{"compound": "β-ZrF4(100) surface", "system": "ligand transfer F* + BCl3 → Cl* + BFCl2, which hands Cl to a top Zr atom (originally bonded to 6 F; already with 2 Cl in place of as many F), 1.54 nm² cell", "method": "ωB97M-V//r2SCAN+rVV10", "remark": "not checked against measurements; other bonds change too", "net reaction energy including product desorption, relative to the separated reactants [eV]": -0.31}